Calculated properties

At the GGA-PBEsol level, Ba2Pd2SiGe5 in Amm2 (remark: without LO-TO splitting) shows a highest zone-center phonon frequency of 287 cm-1.
According to HSEsol, zirconium dialuminide (ZrAl2) in P6/mmm (-1.5% axial strain in the [1-100] direction) (remark: without LO-TO splitting) has a highest zone-center phonon frequency of 434 cm-1.
According to DFT-LDA, Al4PBiSb2 in P-4m2 (remark: without LO-TO splitting) has a highest zone-center phonon frequency of 374 cm-1.
According to r²SCAN, rock-salt tin antimonide (remark: without LO-TO splitting) has a highest zone-center phonon frequency of 70 cm-1.